According to r2SCAN, the (11-20) surface of Mn4AlSnC2 (P-6m2) (7.3 Å film) (remark: not the ground state) has a magnetic moment of 1.40 μB per atom.